First-principles data

Calculations on ZrSeTe (C2/m, No. 12) (uniaxial ε_[100] = +1.6%, ε<sub>⊥</sub> = 0) with r2SCAN+rVV10 yield an average nearest-neighbor distance of 2.759 Å, a shortest Se nearest-neighbour distance of 2.681 Å and a largest Se–ligand distance in the first coordination shell of 2.691 Å.